Within r2SCAN with HSE06's shift, amorphous Ge0.06As0.11Se0.83 (remark: a learned potential made the glass; this method failed a lab check: Tauc gap, between like materials) is found to have a computed Tauc gap energy ET of 1.59 eV.

Within r2SCAN+rVV10, amorphous Hf0.63Y0.23Al0.14O1.815 (remark: a learned potential made the glass) is found to have a mass density of 7.910 g/cm3, a Young's modulus of elasticity of 146 GPa, a mean cation coordination number of 6.23, an avg. bond length of 2.131 angstrom and an energy of formation ΔEf of -3.70 eV atom⁻¹.

amorphous Al32P23Si23B22 oxide was studied in r2SCAN with HSE06's shift (remark: a learned potential made the glass), where its computed Tauc gap energy ET equals 7.19 eV and its refractive index (633 nm) equals 1.506.

amorphous In0.56Sn0.38Ge0.06O1.72 was studied in r2SCAN+rVV10 (remark: a learned potential made the glass), where its mass density equals 6.631 g/cm3, its Young's modulus of elasticity equals 115 GPa, its mean cation coordination number equals 5.74, its avg. bond length equals 2.109 angstrom and its energy of formation ΔEf equals -1.77 eV atom⁻¹.

Within r2SCAN+rVV10, amorphous Si-H (32 at.% H, balance Si, mass density 2.124 g cm⁻³) (remark: a learned potential made the glass) is found to have a Young's modulus of elasticity of 82.9 GPa, an average CN of 4.00, an avg. bond length of 2.332 angstrom, an energy of formation ΔEf of 0.215 eV atom⁻¹ and a hydrostatic pressure P of 3.4 GPa.

Within r2SCAN with HSE06's shift, amorphous Si64Ca18Y18 oxynitride with 47% N (remark: a learned potential made the glass) is found to have a computed Tauc gap energy ET of 4.63 eV and a refractive index (633 nm) of 1.884.

Within r2SCAN with HSE06's shift, amorphous Ga0.16Se0.84 (remark: a learned potential made the glass) is found to have a refractive index (1550 nm) of 2.740.

As$_{27}$S$_{31}$Se$_{28}$Te$_{14}$ glass was studied in r2SCAN with HSE06's shift (remark: a learned potential made the glass; this method failed a lab check: Tauc gap, between like materials), where its computed Tauc gap energy ET equals 1.38 eV.

Within r2SCAN with HSE06's shift, amorphous Hf0.51Ba0.4Ti0.09O1.6 (remark: a learned potential made the glass) is found to have a computed Tauc gap energy ET of 4.88 eV and a refractive index (633 nm) of 1.942.

Within r2SCAN+rVV10, amorphous silicon aluminum oxynitride (Al/(Si+Al) = 0.12, N/(N+O) = 0.37) (remark: a learned potential made the glass) is found to have a mass density of 2.706 g/cm3, a Young's modulus of elasticity of 140 GPa, a mean cation coordination number of 4.03, an avg. bond length of 1.694 angstrom and an energy of formation ΔEf of -2.17 eV atom⁻¹.

amorphous Ge0.38Si0.2Te0.231Se0.189 was studied in HSE06 (remark: a learned potential made the glass), where its computed E_gap (excl. tail states) equals 1.54 eV.

amorphous Al0.51Y0.28Si0.21O1.605 was studied in r2SCAN+rVV10 (remark: a learned potential made the glass), where its mass density equals 3.634 g/cm3, its Young's modulus of elasticity equals 113 GPa, its mean cation coordination number equals 4.90, its avg. bond length equals 1.952 angstrom and its energy of formation ΔEf equals -3.37 eV atom⁻¹.

amorphous In0.71Ge0.29O1.645 was studied in r2SCAN+rVV10 (remark: a learned potential made the glass), where its mass density equals 6.214 g/cm3, its Young's modulus of elasticity equals 98.6 GPa, its mean cation coordination number equals 5.40, its avg. bond length equals 2.075 angstrom and its energy of formation ΔEf equals -1.78 eV atom⁻¹.

Within r2SCAN with HSE06's shift, Hf0.46Al0.26La0.15Zr0.13O1.79 glass (remark: a learned potential made the glass) is found to have a computed Tauc gap energy ET of 5.56 eV and a refractive index (633 nm) of 2.016.

amorphous Hf0.53Ba0.35Zr0.12O1.65 was studied in r2SCAN (remark: a learned potential made the glass), where its static relative permittivity equals 16.7.

amorphous Si66Zr19La15 oxynitride with 16% N was studied in r2SCAN+rVV10 (remark: a learned potential made the glass), where its mass density equals 3.732 g/cm3, its Young's modulus of elasticity equals 88.8 GPa, its mean cation coordination number equals 4.73, its avg. bond length equals 1.945 angstrom and its energy of formation ΔEf equals -2.86 eV atom⁻¹.

amorphous In0.81Zn0.11Sn0.08Ox was studied in r2SCAN with HSE06's shift (remark: a learned potential made the glass), where its refractive index (633 nm) equals 2.143.

Within r2SCAN, amorphous Al0.58Hf0.42O1.71 (remark: a learned potential made the glass) is found to have a static relative permittivity of 13.4.

Within r2SCAN, amorphous titanium dioxide (remark: a learned potential made the glass) is found to have a static relative permittivity of 33.7.

amorphous Hf91Zr9 oxide was studied in r2SCAN (remark: a learned potential made the glass), where its static relative permittivity equals 21.3.

amorphous Hf0.5Ta0.5O2.25 was studied in r2SCAN+rVV10 (remark: a learned potential made the glass), where its mass density equals 8.710 g/cm3, its Young's modulus of elasticity equals 129 GPa, its mean cation coordination number equals 6.27, its avg. bond length equals 2.052 angstrom and its energy of formation ΔEf equals -3.36 eV atom⁻¹.

Within r2SCAN, amorphous Al0.34Ba0.3La0.28Si0.08O1.39 (remark: a learned potential made the glass) is found to have a static relative permittivity of 14.8.

Within r2SCAN+rVV10, amorphous Ge0.11Si0.11As0.3Te0.48 (remark: a learned potential made the glass) is found to have a mass density of 4.935 g/cm3, a Young's modulus of elasticity of 20.7 GPa, an average CN of 2.77, an avg. bond length of 2.570 angstrom and an energy of formation ΔEf of 0.0606 eV atom⁻¹.

amorphous Al0.65Ta0.21Ti0.14O1.78 was studied in r2SCAN with HSE06's shift (remark: a learned potential made the glass), where its computed Tauc gap energy ET equals 4.55 eV and its refractive index (633 nm) equals 1.894.

amorphous Ge0.25Si0.08Se0.33S0.34 was studied in r2SCAN with HSE06's shift (remark: a learned potential made the glass; this method failed a lab check: Tauc gap, between like materials), where its computed Tauc gap energy ET equals 1.76 eV.

amorphous Sn0.57Zn0.36Ga0.07O1.605 was studied in r2SCAN+rVV10 (remark: a learned potential made the glass), where its mass density equals 6.287 g/cm3, its Young's modulus of elasticity equals 124 GPa, its mean cation coordination number equals 5.29, its avg. bond length equals 2.036 angstrom and its energy of formation ΔEf equals -1.73 eV atom⁻¹.

amorphous Al0.67Zr0.33O1.665 was studied in r2SCAN (remark: a learned potential made the glass), where its static relative permittivity equals 13.5.

Within r2SCAN, amorphous silicon aluminum calcium oxynitride (Al/(Si+Al+Ca) = 0.38, Ca/(Si+Al+Ca) = 0.11, N/(N+O) = 0.41) (remark: a learned potential made the glass) is found to have a static relative permittivity of 8.44.

Within r2SCAN with HSE06's shift, amorphous Ti64Ta31Si5 oxide (remark: a learned potential made the glass) is found to have a computed Tauc gap energy ET of 4.19 eV and a refractive index (633 nm) of 2.240.

amorphous Zn0.65In0.22Al0.13O1.175 was studied in r2SCAN (remark: a learned potential made the glass), where its static relative permittivity equals 12.4.

Within r2SCAN+rVV10, amorphous Ge0.5Te0.19Se0.31 (remark: a learned potential made the glass) is found to have a mass density of 5.091 g/cm3, a Young's modulus of elasticity of 30.9 GPa, an average CN of 3.01, an avg. bond length of 2.585 angstrom and an energy of formation ΔEf of -0.0464 eV atom⁻¹.

Within r2SCAN, amorphous B0.61Mg0.39O1.305 (remark: a learned potential made the glass) is found to have a static relative permittivity of 6.14.